Computed values

- orthorhombic ordered W₀.₇₅Mo₀.₂₅Se₂ (Pmm2, no. 25), Cl at the Se position (site 2 of 4), 1 of 16 replaced: PBE+D3(BJ) average nearest-neighbor distance at the 3-coordinate dopant site 2.495 Å
- trigonal NbSe₂Te₂W (P3m1, no. 156), As at the Se position (next to 3 Nb), dopant: As, 25%: rev-vdW-DF2 (remark: doubtful) average nearest-neighbor distance at the 3-coordinate dopant site 2.575 Å
- trigonal MoSe₂TaTe₂ (P3m1, no. 156), I at the Te position (next to 3 Ta), 1 of 8 replaced: r²SCAN+D3(BJ) (remark: doubtful) average nearest-neighbor distance at the 3-coordinate dopant site 2.841 Å
- TaMoS2Te2 (P3m1), As substituting for S (next to 3 Mo), 1 in 8: PBE+D3(BJ) average nearest-neighbor distance at the 3-coordinate dopant site 2.538 Å
- CHf₂Sn MAX phase (P6₃/mmc, no. 194), Zr at the Hf position, dopant: Zr, 6.25%: r2SCAN meta-GGA average nearest-neighbor distance at the 3-coordinate dopant site 2.314 Å
- trigonal Au₃RbSe₂ (P-3m1, no. 164), Sb at the Se position, dopant: Sb, 16.7%: DFT (PBEsol) average nearest-neighbor distance at the 3-coordinate dopant site 2.623 Å
- monoclinic MoSeTe (Pm, no. 6), Sb at the Te position (site 3 of 4), dopant: Sb, 25%: r²SCAN+D3(BJ) average nearest-neighbor distance at the 3-coordinate dopant site 2.766 Å
- beta-N₄Si₃, O at the N position (site 2 of 2), 1 of 16 replaced: DFT (PBE) average nearest-neighbor distance at the 3-coordinate dopant site 1.824 Å, relative change in mean atomic volume 1.105 %
- Ba5Al5Pb (P-6m2), Ga substituting for Al (3-fold site), 1 in 15: r2SCAN meta-GGA average nearest-neighbor distance at the 3-coordinate dopant site 2.687 Å, relative change in mean atomic volume -0.486 %
- monoclinic NbS₂Se₂W (Pm, no. 6), P at the S position (site 1 of 4), dopant: P, 25%: r²SCAN+D3(BJ) (remark: doubtful: the cells may differ in a second way, such as a distortion that only some of them made, so their differences needn't come from the stated change) average nearest-neighbor distance at the 3-coordinate dopant site 2.428 Å, relative change in mean atomic volume -2.652 %
- NbVMoO8 (Cm), F substituting for O (site 5 of 8), 12.5% F: r2SCAN meta-GGA average nearest-neighbor distance at the 3-coordinate dopant site 2.094 Å, relative change in mean atomic volume 1.720 %
- Mo4S3Se2Te3 (P3m1), I substituting for Te (site 2 of 3), 1 in 9: PBE+D3(BJ) (remark: doubtful) average nearest-neighbor distance at the 3-coordinate dopant site 2.743 Å